Simulation summary

Task: estimate the r²SCAN result for MgZn2Al (No. 63).
Answer: ΔEf -0.03 eV atom⁻¹

Q: What does r2SCAN+rVV10 give for Cs5PbS4 (No. 59)?
A: The ΔEf is -1.08 eV atom⁻¹.

Task: estimate the r2SCAN+rVV10 result for Ba2BiTaS6 (No. 12).
Answer: ΔEf -1.49 eV atom⁻¹

Task: estimate the r²SCAN result for KSn4(PO4)3 (No. 161).
Answer: ΔEf -2.09 eV atom⁻¹

Task: estimate the r2SCAN+U result for Sr10Mg4FeMo5O30 (P-1).
Answer: ΔEf -2.81 eV atom⁻¹

Task: estimate the r²SCAN result for Mg7Zr (No. 139).
Answer: ΔEf 0.01 eV atom⁻¹

Task: estimate the r²SCAN result for YMg2Ge (No. 123).
Answer: ΔEf -0.41 eV atom⁻¹

Task: estimate the r2SCAN+rVV10 result for Cs3SnTe3 (No. 15).
Answer: ΔEf -1.07 eV atom⁻¹

Task: estimate the r2SCAN+rVV10 result for CsRbSiOSeS (No. 12).
Answer: ΔEf -1.72 eV atom⁻¹

Task: estimate the r2SCAN+rVV10 result for ordered Hf0.75Ti0.25Se2 (No. 166).
Answer: ΔEf -1.46 eV atom⁻¹

Task: estimate the r²SCAN result for CeZn2Al2 (I4/mmm).
Answer: ΔEf -0.47 eV atom⁻¹

Q: What does r2SCAN+rVV10 give for C18H14N2O4S (No. 2)?
A: The ΔEf is -0.20 eV atom⁻¹.

Q: What does r²SCAN give for Sc2Pd5Sn (No. 55)?
A: The ΔEf is -0.83 eV atom⁻¹.

Task: estimate the r²SCAN result for Ca2IrPd3Sb4 (P-4m2).
Answer: ΔEf -0.67 eV atom⁻¹

Task: estimate the r²SCAN result for V6RuIr (No. 38).
Answer: ΔEf -0.41 eV atom⁻¹

Q: What does r²SCAN give for TiCuAuZn (F-43m)?
A: The ΔEf is -0.28 eV atom⁻¹.

Task: estimate the r²SCAN result for Ni4PdZn5 (P4/mmm).
Answer: ΔEf -0.30 eV atom⁻¹

Task: estimate the r2SCAN+rVV10 result for Cs4Re6(CN)4S9 (No. 2).
Answer: ΔEf -0.66 eV atom⁻¹

Q: What does r²SCAN give for HfNiSi2 (No. 71)?
A: The ΔEf is -0.68 eV atom⁻¹.

Q: What does r²SCAN give for Na2Cu2CrS4 (No. 8)?
A: The ΔEf is -0.85 eV atom⁻¹.

Task: estimate the r²SCAN result for Ti3Al5 (No. 65).
Answer: ΔEf -0.43 eV atom⁻¹

Task: estimate the r2SCAN+rVV10 result for Ba2GdInS5 (Cmc21).
Answer: ΔEf -2.04 eV atom⁻¹

Q: What does r²SCAN give for Nb4Ga2N (No. 55)?
A: The ΔEf is -0.59 eV atom⁻¹.

Task: estimate the r²SCAN result for Na2Ca3NpS6 (No. 12).
Answer: ΔEf -2.09 eV atom⁻¹

Q: What does r²SCAN give for ZrNi2Ge2 (No. 129)?
A: The ΔEf is -0.57 eV atom⁻¹.

Task: estimate the r2SCAN+rVV10 result for C3H15Cl3MnNO3P (P21).
Answer: ΔEf -0.76 eV atom⁻¹

Q: What does r²SCAN give for Mn(N2H4)(SO4) (No. 56)?
A: The ΔEf is -0.96 eV atom⁻¹.

Q: What does r²SCAN give for Ca2MgAg3 (No. 194)?
A: The ΔEf is -0.25 eV atom⁻¹.

Q: What does r²SCAN give for NiSbP (No. 198)?
A: The ΔEf is -0.23 eV atom⁻¹.

Q: What does r²SCAN give for YRhBi (F-43m)?
A: The ΔEf is -0.84 eV atom⁻¹.

Task: estimate the r²SCAN result for Sc8C3NSe3 (No. 166).
Answer: ΔEf -1.37 eV atom⁻¹

Q: What does r²SCAN give for V6WCr5 (Cmmm)?
A: The ΔEf is 0.04 eV atom⁻¹.